## thortveitite-type In₂Ge₂O₇ (space group C2/m, no. 12), erbium-for-indium substitution, 1/6 substitution
PBEsol results
lattice constant a: 6.714 Å
lattice constant b: 8.842 Å
lattice constant c: 4.928 Å
mean distance from the doped site to its 6 nearest neighbours: 2.279 Å
change in volume per atom: 0.196 %

## Mg₃MoN₄ (space group Pmn2₁, no. 31), sulfur-for-nitrogen substitution (site 3 of 3), 1/16 substitution
PBEsol results
net spin moment of the cell: 0.999 μB
largest spin moment on one atom: 0.572 μB